Calculated properties

According to r²SCAN+rVV10, C$_{10}$H$_7$Cu$_3$I$_2$N$_2$S [C2/m, monoclinic] has an electron effective mass along [10−1] of 1.9 m₀, an electron effective mass at 2° from [101] of 8.8 m₀ and an electron effective mass along b of 9.8 m₀.
According to DFT-HSE06, NaBe$_2$GaF$_8$ [C2/m, monoclinic] has a calculated smallest direct band-gap energy E$_g$,dir of 8.13 eV and a calculated E$_{gap}$ with SO coupling of 8.09 eV.